Calculated properties

* monoclinic ordered Hf₀.₅Zr₀.₅O₂ (space group Pc), interstitial O adjacent to interstitial O, polar orthorhombic phase, Hf and Zr in alternate (001) planes, charge -1, spin 1/2, about C1 symmetry, nucleus: Zr with 9 O at 2.04 to 2.82 Å, 2.1 Å from the atom with the most spin: DFT-HSE06 (remark: this charge is never the stable one) quadrupole coupling eQVzz/h of ⁹¹Zr 29.9 MHz, field-gradient asymmetry η 0.80, net spin on the atom (in its Voronoi cell) -0.015 electrons, net s spin on the atom (in its PAW sphere) -0.003 electrons, net p spin on the atom (in its PAW sphere) -0.001 electrons, net d spin on the atom (in its PAW sphere) -0.012 electrons
* monoclinic ZrO2 (space group P21/c), N on O's site, charge +2, spin 1/2, on the O site with 3 Zr at a mean 2.09 Å, about C1 symmetry, nucleus: Zr with 7 O at 2.07 to 2.30 Å, 3.13 Å from the atom with the most spin: DFT-HSE06 quadrupole coupling eQVzz/h of ⁹¹Zr -43.8 MHz, field-gradient asymmetry η 0.08, net spin on the atom (in its Voronoi cell) 0.006 electrons, net s spin on the atom (in its PAW sphere) 0.002 electrons, net p spin on the atom (in its PAW sphere) 0.001 electrons, net d spin on the atom (in its PAW sphere) 0.003 electrons